Computed values

r2SCAN + harmonic transition-state theory run on O-vacancy defect near the interface between Al2SiO5 and GaN(0001), 0.8 Å into the amorphous Al2SiO5 from interface 1, the Ga face, (0001), of GaN against Al2SiO5, total charge +2, reaction: H in the O vacancy + H on a nearby anion → the vacancy + H2 (remark: one path at one site in one model; only H's modes are counted; no tunnelling; not checked against measurements) finished: deuterium kinetic isotope effect (kH/kD) for the backward reaction at 125 °C = 3.1, deuterium kinetic isotope effect (kH/kD) for the backward reaction at 400 °C = 2.4
RPBE at r2SCAN's lattice run on wurtzite ZnO (P63mc), Ag on Zn's site next to interstitial Li, charge 0, Cs symmetry, local vibrational mode: the 2nd highest of 6 (remark: its lab check passed, but had no case like this; may lie within the host's longitudinal optical band) finished: vibrational frequency in the harmonic approximation = 613 cm-1
rev-vdW-DF2 run on reaction Ta((CH3)3CN)(N(CH3)2)3(g) + 2 SiH2Cl2(g) → TaSi2(s) + CH3C(CH2)CH3(g) + 2 CH3NCH2(g) + 2 HCN(g) + 7/2 H2(g) + 4 HCl(g) (remark: this method missed its lab check, putting depositions too far uphill) finished: ΔE_elec of reaction = 9.56 eV, reaction free energy ΔG(T = 200 °C, pi = 1 bar for each gas) = 2.13 eV, reaction free energy ΔG(T = 300 °C, pi = 1 bar for each gas) = 0.83 eV, reaction free energy ΔG(T = 400 °C, pi = 1 bar for each gas) = -0.49 eV
DD-PBE0 on r2SCAN+rVV10 geometries run on V-doped rutile TiO2 (4 V on Ti sites and 1 Ti vacancy per 16 formula units), lowest-energy configuration found, zero stress, space group C2 (remark: not checked against measurements) finished: calculated band gap Eg = 2.5 eV
optB86b-vdW on r2SCAN geometries run on AlMo3 (Pm-3n, cubic), vacancy-mediated migration of ruthenium, occupying the Mo lattice site, associated with a missing Mo atom (remark: not checked against measurements) finished: impurity–vacancy binding energy (positive if attractive) = 0.34 eV
LDA run on polar orthorhombic (Pca21) Hf0.5Zr0.5O2 with N on 3.12% of the anion sites and compensating vacancies on 1.56% of the O sites, (001) film, equibiaxial strain 0%, one SQS realization (Hf16Zr16O61N2), lowest unconstrained path found for polarization switching in 32 f.u. (remark: not checked against measurements; the path passes a structure below both polar states) finished: energy barrier for polarization reversal = 41.3 meV per formula unit
GGA-PBEsol run on Re at the (10-11)[1-210] symmetric tilt grain boundary in hcp Ru, one solute atom per 0.66 nm² (remark: the same calculation in r2SCAN missed its lab check) finished: solute segregation energy to the lowest-energy site from a substitutional site in bulk Ru (negative if bound) = -0.09 eV
ωB97M-V/SMD//B3LYP-D4 run on Si–Si oxidation by HO2⁻(aq) in silicon modeled as the Si(SiH3)F2-SiH3 cluster, with 4 extra water molecules treated explicitly, 1 mol L⁻¹ etchant, oxidation via a multistep mechanism (remark: this method missed its lab check) finished: reactant-complex free energy at 25 °C, referenced to the free reactants = 17.0 kJ mol⁻¹, G(adduct intermediate) − G(separated reactants) at 25 °C = -49.0 kJ mol⁻¹, Gibbs free energy of TS2 (Si–O formation, Si–Si and O–O cleavage, H transfer) relative to the separated reactants at 25 °C = -14.0 kJ mol⁻¹, free energy of the product complex with respect to the isolated reactants at 25 °C = -597.8 kJ mol⁻¹
r2SCAN with HSE06 band edges run on MgZnO2 (Pmc21), Si on Zn's site, an ordered alloy, with the pure elements as reservoirs (remark: not checked against measurements) finished: defect formation energy E^f for a mid-gap Fermi level = -3.92 eV, q minimizing the formation energy E_f(q) at EF = Eg/2 above the VBM = 2 e
HSE06 run on zinc-blende ZnS (F-43m, cubic), S_Zn center, spin magnetic moments of 0 and 1 μB in charge states +2 and +1, respectively (remark: the spin is unsure) finished: (+2/+1) level relative to the valence band maximum = 0.25 eV, (+2/+1) level's depth below the conduction band minimum = 3.12 eV
harmonic transition-state theory on rev-vdW-DF2 run on surface reaction AlH(CH3)2(ads) → Al(CH3)2(ads) + H(ads) on Al/Co-terminated CoAl(110) initially covered with CH3 at 6.6 per nm², A = 0.91 nm² (remark: this method missed its lab check on clean surfaces' barriers; the layer rearranges into a higher form than its reference, and a lower one may exist; an adsorbed state may be short-lived) finished: log10 of the reverse rate coefficient in s⁻¹ per surface site at 300 °C, for unit coverages of the reacting species = 11.6
DD-r2SCAN run on β-Ga2O3 (C2/m), Zr on Ga's site next to a vacancy of O, on the Ga site with 6 O neighbours at a mean 2.00 Å and the O site with 4 Ga neighbours at a mean 2.01 Å, net spin 1 μB at charge +2 and 0 μB at charge +1, in a metastable form at charge +2 and +1 (remark: one charge is never the lowest (negative U); the pair isn't bound at some charges; such values missed their lab check) finished: relaxation energy in charge state +2, from the equilibrium geometry of charge state +1 = 1.29 eV, Huang–Rhys factor in charge state +2, starting from the geometry of charge state +1 = 44, 1D effective phonon energy ħΩ, charge +2, +2/+1 CCD = 25 meV, relaxation energy in charge state +1, from the equilibrium geometry of charge state +2 = 1.29 eV, Huang–Rhys factor in charge state +1, starting from the geometry of charge state +2 = 39, 1D effective phonon energy ħΩ, charge +1, +2/+1 CCD = 28 meV
HSE06 run on zinc-blende GaAs (F-43m), Ti on Ga's site, charge 0, spin 1/2, about D2d symmetry, nucleus: Ga with 4 As at 2.45 to 2.46 Å, 4.04 Å from the atom with the most spin, mean of 8 alike (remark: the isotropic part lacks core polarization) finished: isotropic hyperfine parameter a(⁶⁹Ga) = 49.7 MHz, axial hyperfine coupling constant b of ⁶⁹Ga (with A∥ = a + 2b) = 1.76 MHz
PBE0-D3(BJ)/SMD//B3LYP-D4 with no outer waters run on aqueous conversion of [Ce(C2H3O2)2(H2O)6]²⁺ (bicapped square antiprismatic, singlet, ligand bound by 4 carboxyl O) to [Ce(C2H3O2)2(H2O)7]²⁺ (capped square antiprismatic, singlet, ligand bound by 2 carboxyl O), balanced by liquid water; ligand, in any protonation state: acetate (remark: not checked against measurements) finished: change in standard Gibbs free energy at 25 °C = 10.2 kJ mol⁻¹
HSE06 run on hexagonal lanthanum oxide (P-3m1, trigonal), V_O-Al_La, charge -1, spin 1/2, on the O site with 4 La at a mean 2.39 Å, about Cs symmetry, nucleus: La with 7 O at 2.36 to 2.83 Å, 3.79 Å from the atom with the most spin, mean of 2 alike (remark: hardly checked against measurements for such a metal; the orbital term is left out, and may be large; the isotropic part lacks core polarization) finished: isotropic HFCC for lanthanum-139 = -6.80 MHz, anisotropic HF constant b of ¹³⁹La (defined by A∥ = a + 2b) = 1.42 MHz
ωB97M-V/SMD//B3LYP-D4 run on the aqueous cleavage of the Ti-N bond of Ti(OH)3-NHTi(OH)3 (a cluster model of the oxidised surface of a nitride of Ti) by F⁻, 3 further explicit waters, etchant at 1 mol/L, a path on which the metal first binds the new group (remark: this method missed its lab check; includes the metal's uptake of water; the metal may hold too few waters; forms with a further bridge, which can be much lower, were left out) finished: reactant-complex free energy at 25 °C, referenced to the free reactants = -21.5 kJ mol⁻¹, relative Gibbs energy ΔG of the intermediate (bond uncleaved, incoming non-water group bound to the metal, 25 °C, separated reactants as zero) = -46.9 kJ mol⁻¹, free energy of the product complex with respect to the isolated reactants at 25 °C = -98.0 kJ mol⁻¹